DFT results

[r2SCAN+rVV10] C49 HfGe₂(021) with a face-centered cubic Al(111) overlayer: interface separation energy = 1.62 J/m², shortest film–substrate distance = 2.45 Å, Φ(film) − Φ(substrate) = -0.537 eV
[r2SCAN+rVV10] tetragonal Pd₄S(001) with an orthorhombic Ni₂Si(100) overlayer: interface separation energy = 3.90 J/m², shortest film–substrate distance = 2.33 Å, Φ(film) − Φ(substrate) = 0.0303 eV
[r2SCAN with hybrid band edges] GaN/amorphous La₀.₆Si₀.₄O₁.₇ interface (remark: a learned potential made the glass; this method failed a lab check: barrier for electrons): ΔEc (insulator relative to the semiconductor) = 2.57 eV
[r2SCAN+rVV10] Pn-3m Cu2O(110) on P4/nmm PbBrF(001): interface separation energy = 0.580 J/m², shortest film–substrate distance = 2.33 Å, interface dipole = 0.280 eV
[r2SCAN+rVV10] Ti₃C₂Cl₂/BiOBr monolayer junction: work of separation without relaxation = 0.229 J/m², sheet-to-surface distance = 3.29 Å, WF of the contact = 4.52 eV, ΔE_vac on adding the sheet = 0.167 eV
[r²SCAN] HfN₅Y₄ [C2/m]: driving force (−ΔE) for reaction with solid copper = 0.00 eV per Cu atom, relative mass increase Δm/m0 for the first Cu uptake step = 0.0 %
[r2SCAN+rVV10] delafossite PtCoO₂(011̄2) with a monoclinic Pt₆Si₅(001) overlayer: interface separation energy = 2.75 J/m², shortest film–substrate distance = 1.74 Å, Φ(film) − Φ(substrate) = 0.204 eV
[r2SCAN+rVV10] triclinic Nb₂Se₉(001) with a tetragonal Mo₂N(001) overlayer (remark: this method failed a lab check: work of separation): interface separation energy = 2.41 J/m²
[r2SCAN+rVV10 with HSE06 band edges] orthorhombic TiGe₂(001) on top of cubic CaSe(100) (remark: this method failed a lab check: a barrier's change between two metals on one substrate): n-type Schottky barrier = 1.02 eV, p-type Schottky barrier = 1.83 eV
[r2SCAN+rVV10] Pnma TiSi(001) on I41/a BaMoO4(101): shortest film–substrate distance = 2.02 Å, interface dipole = 2.36 eV
[HSE06 + SOC] Hg0.125Zn0.8125Mg0.0625Te/Al0.625Ga0.375Sb on GaSb(110) (remark: this method failed a lab check: barrier for electrons): CBO (second layer relative to the first layer) = 0.0915 eV
[r2SCAN+rVV10] emplectite BiCuS₂(001) with a cubic NbO(100) overlayer: shortest film–substrate distance = 2.46 Å, interface dipole = -1.71 eV
[r2SCAN with HSE06 band edges] AlSb(001) covered by Pb (remark: this method failed a lab check: a barrier's change between two contacts on one III–V crystal; this method failed a lab check: a barrier's change between two nitrides or other such compounds on Si or Ge): n-type Schottky barrier = 1.19 eV, p-type Schottky barrier = 0.385 eV
[r2SCAN+rVV10] trigonal CdAs₂O₆(101̄0) with a hexagonal WC(112̄0) overlayer: shortest film–substrate distance = 1.79 Å, interface dipole = -1.67 eV
[r2SCAN+rVV10] cubic AgCl(110) with a cubic ZnS(110) overlayer, fit 4: interface separation energy = 0.686 J/m², shortest film–substrate distance = 2.31 Å, interface dipole = -0.714 eV
[r²SCAN] Si(110) covered by Ti₂AlC: interfacial energy per unit area (γ_int) = -0.199 J/m²